First-principles data

WC gives Mg2CdZnS2O2 (Pm) (remark: doubtful: it includes the strain energy of another functional's geometry) an energy of mixing ΔE_mix (reference states: Mg₂CdZnO₄ and Mg₂CdZnS₄, both in space group Pm) of 44.42 meV/atom.